crystal & space group & system & theory & calculated band gap E$_g$ [eV] & measured \\
\hline
AgNa2N & P4/mmm & - & PBE+D3(BJ) & 0.00 & - \\
Bi3Te2Se & P3m1 & - & optB86b-vdW & 0.18 & - \\
Ti$_4$Hf$_4$CN$_7$ & Amm2, orthorhombic & - & DFT (PBEsol) & 0.00 & - \\
inverse spinel magnesium gallate & Imma, orthorhombic & - & HSE06@PBE & 4.39 & - \\
forsterite (magnesium orthosilicate) & Pnma, orthorhombic & [100] axis strained uniaxially by +1.6% & DFT (PBEsol) & 4.68 & unstrained Mg2SiO4 (forsterite, Pnma): band gap = 8.7 eV (300 K, normal-incidence specular reflectance) \\
Ga$_3$AlAs$_4$ & P3m1, trigonal & [0001] axis strained uniaxially by +0.75% & DFT-LDA & 0.34 & Ga0.75Al0.25As (alloy, F-43m): band gap = 1.81 eV (film, 300 K, direct, reflectivity) \\
SrCdSn2 & Amm2 & - & DFT (PBEsol) & 0.00 & - \\
GaAl$_5$As$_6$ & Pmm2, orthorhombic & - & GLLB-SC & 2.52 & - \\
SnSi$_7$C$_8$ & P3m1, trigonal & - & DFT (PBE) & 0.89 & - \\
Mg$_5$ZnO$_6$ & P2/m, monoclinic & - & DFT (PBEsol) & 3.35 & - \\
nickel chloride & - & two-dimensional structure & SCAN & 2.50 & - \\
CsSnClI2 & Pmmm & - & PW91 & 1.74 & - \\
Ba$_2$SnTi$_3$O$_9$ & P4/mmm, tetragonal & - & B3LYP & 2.88 & - \\
TaNb4P5 & C2/m & - & DFT (PBEsol) & 0.00 & - \\
Y$_2$InGaO$_6$ & P$\bar{6}$m2, hexagonal & [11$\bar{2}$0] axis strained uniaxially by +1% & PBE0@PBE & 4.66 & - \\
Hf2CoNiSi2 & R3m & +0.5% uniaxial strain along [0001] & DFT (PBEsol) & 0.00 & - \\
HfCl4 & P2/c & +2.25% shear strain between [010] and [001] & HSE06@PBE & 5.37 & - \\
Mg$_4$ReN$_4$ & P$\bar{4}$3m, cubic & biaxial ε$_∥$ = -3%, (001) plane & DFT (PBEsol) & 0.00 & - \\
Ni$_2$Cu$_3$ & C2/m, monoclinic & biaxial ε$_∥$ = -2%, (001) plane & DFT (PBE) & 0.00 & - \\
Cd$_2$SeTe & P$\bar{4}$m2, tetragonal & - & HSE06@PBE & 1.15 & - \\
zirconia & P4$_2$/nmc, tetragonal & - & B3PW91 & 5.89 & band gap = 5.8 eV (tetragonal) \\
Mo2SSe3 & P3m1 & +1.2% uniaxial strain along [0001] & PBE+D3(BJ) & 0.53 & - \\
PtTe2 & - & sheet & HSE06 hybrid DFT & 1.14 & - \\
Cu$_2$AuIn$_2$ & P3m1, trigonal & (10$\bar{1}$0) plane strained biaxially by +2%, remaining dimensions unchanged & DFT (PBEsol) & 0.00 & - \\